half-Heusler BiNiTm; r2SCAN meta-GGA; second-order elastic constant C11 188 GPa; second-order elastic constant C12 45.1 GPa; second-order elastic constant C44 51.1 GPa
double perovskite BiNdSr2O6; r2SCAN meta-GGA; second-order elastic constant C44 61.4 GPa; second-order elastic constant C55 50.8 GPa; second-order elastic constant C66 71.5 GPa; second-order elastic constant C15 -0.3 GPa; second-order elastic constant C25 9.1 GPa; second-order elastic constant C35 -10.3 GPa
SrGa2S4 (I422); r2SCAN meta-GGA; second-order elastic constant C11 59.2 GPa; second-order elastic constant C12 23.6 GPa; second-order elastic constant C13 18.7 GPa; second-order elastic constant C33 122 GPa; second-order elastic constant C44 23.8 GPa; second-order elastic constant C66 20.3 GPa
monoclinic In5Au2Ba (C2/m); r2SCAN meta-GGA; second-order elastic constant C46 -4.4 GPa
trigonal Al2NbZr3 (P-3m1); r2SCAN meta-GGA; second-order elastic constant C11 208 GPa; second-order elastic constant C12 96.9 GPa; second-order elastic constant C13 56.9 GPa; second-order elastic constant C33 225 GPa; second-order elastic constant C44 57.1 GPa; second-order elastic constant C14 7.3 GPa
tetragonal Ni2Ti2GeSb (I-42d); r2SCAN meta-GGA; second-order elastic constant C11 246 GPa; second-order elastic constant C12 97.4 GPa; second-order elastic constant C13 98.5 GPa; second-order elastic constant C33 247 GPa; second-order elastic constant C44 83.7 GPa; second-order elastic constant C66 84.3 GPa
orthorhombic Ir2Y3Ge3 (Cmcm); r2SCAN meta-GGA; second-order elastic constant C11 215 GPa; second-order elastic constant C12 75.5 GPa; second-order elastic constant C13 85.7 GPa; second-order elastic constant C22 185 GPa; second-order elastic constant C23 69.9 GPa; second-order elastic constant C33 180 GPa
triclinic Ag2Pt2Pd5 (P-1); r2SCAN meta-GGA; second-order elastic constant C45 2.9 GPa; second-order elastic constant C46 -22.3 GPa; second-order elastic constant C56 -0.3 GPa